Simulation summary

r²SCAN run on Ba₂PtAs₂(0 1 0) (C2/m, #12), 6.4 Å film finished: electronic density of states near the Fermi level (within about 0.2 eV) = 0.393 states/eV per atom
r²SCAN run on Ti₈C₂N(0 0 1) (C2/m, #12), 13.4 Å film finished: electronic density of states near the Fermi level (within about 0.2 eV) = 0.871 states/eV per atom
GGA-PBEsol run on RuPt₃(1 1 0) (P4/mmm, #123), 5.8 Å film (remark: doubtful) finished: electronic density of states near the Fermi level (within about 0.2 eV) = 1.256 states/eV per atom
MGGAC run on SrNiGeN (P4/nmm), (100) surface, 7.5 Å film finished: electronic density of states near the Fermi level (within about 0.2 eV) = 0.176 states/eV per atom
HSE06+D3(BJ) run on InBi₂Se₄ (R-3m, #166) finished: electronic density of states near the Fermi level (within about 0.2 eV) = 0.613 states/eV per atom
HSE06 run on Hf₃Si(1 1 1) (Pm-3m, #221), 12.2 Å film finished: electronic density of states near the Fermi level (within about 0.2 eV) = 0.708 states/eV per atom
vdW-DF2 run on BaSr3Cu2 (C2/m), (110) surface, 12.5 Å film finished: electronic density of states near the Fermi level (within about 0.2 eV) = 0.853 states/eV per atom
mBEEF run on SrCa₂Ir(0 0 1) (Cmcm, #63), 13.8 Å film finished: electronic density of states near the Fermi level (within about 0.2 eV) = 0.484 states/eV per atom
HSE12s run on Ba2In3Bi2 (C2/m), (100) surface, 5.8 Å film finished: electronic density of states near the Fermi level (within about 0.2 eV) = 0.284 states/eV per atom
LDA run on nickel disulfide (NiS₂) (Pnnm, #58) finished: electronic density of states near the Fermi level (within about 0.2 eV) = 0.743 states/eV per atom
GGA-PBEsol run on alpha-cerium dicarbide (remark: doubtful: the average over energy may be far from the value at the Fermi level itself, and can even change the other way) finished: electronic density of states near the Fermi level (within about 0.2 eV) = 1.353 states/eV per atom
HSE06 run on Sc8PdCu2 (C2/m), (110) surface, 4.5 Å film finished: electronic density of states near the Fermi level (within about 0.2 eV) = 1.003 states/eV per atom